DFT (r2SCAN) gives GaAl2As3 in Cc an average volume per atom of 23 Å³ per atom.
r2SCAN+D4 predicts that BP4S3Br3 in #11 has a crystallographic density D_x of 2.77 g/cc and an energy above the lowest-energy combination of other phases of 12 meV atom⁻¹.
DFT (r2SCAN) predicts that CsCu5S3 in Pmma has a crystallographic density D_x of 5.39 g/cc, an energy above the lowest-energy combination of other phases of 11 meV atom⁻¹ and a cohesive energy E_c of 3.70 eV/atom.
DFT (r2SCAN) gives TiSb2 in I4/mcm a net magnetic moment μ of 0.0 Bohr magnetons per atom.
r2SCAN+rVV10 predicts that ZrSe2S in #11 has a formation energy from the elements of -1.3 eV/atom.
DFT (r2SCAN) gives CaNi5(30-31) in #191 a work function of 3.8 eV.
hybrid DFT (HSE06) predicts that HfZr3O8 in #121 has a calculated smallest direct band-gap energy E_g,dir of 5.88 eV and a calculated SOC-corrected band gap of 5.83 eV.
DFT (r2SCAN) predicts that CuGaSeS in #9 has an average volume per atom of 20 Å³ per atom.